Calculated properties

InP [F-43m], ordered alloy with Mg on 1 of 8 In sites, neutral In7MgP8 cell of symmetry F-43m | r2SCAN (remark: good to about 1 Å³) | ΔV per Mg atom vs. the undoped host: -3.2 Å^3